optB88-vdW gives zinc-blende Si$_{0.5}$Ge$_{0.5}$ (F$\bar{4}$3m, no. 216) an energy difference ΔE with respect to the R3 phase of -139.3 meV atom⁻¹, a G$_{Hill}$ of 55.94 GPa, a VRH Young's modulus of 132.9 GPa, a Poisson's ratio from the Hill-averaged bulk and shear moduli of 0.188 and a calculated Vickers hardness (empirical relation) of 8.447 GPa.
MACE-MPA-0 (machine-learned potential) predicts that NaBiTi$_2$O$_6$ (BNT) (P4mm, no. 99) has an energy difference ΔE with respect to the R3 phase of -3.44 meV atom⁻¹.
LDA gives Ag$_3$SBr (silver sulfobromide) (Fmm2, no. 42) an energy difference ΔE with respect to the R3 phase of 21.00 meV atom⁻¹.